HSE06 at r2SCAN's lattice gives interstitial O adjacent to a Si-for-In substitution in bixbyite indium oxide (defect charge -1, C1 point symmetry) (remark: further local modes may be missing) a mean distance from Si to 4 O neighbours (for the defect's Si) of 1.640 Å.